First-principles data

Task: estimate the r2SCAN+SOC result for Sc8Sn2Se3S3 (space group C2/m) (remark: doubtful: it includes the strain energy of another functional's geometry).
Answer: mixing energy relative to Sc₄SnSe₃ and Sc₄SnS₃ in the Cmmm structure 13.37 meV atom⁻¹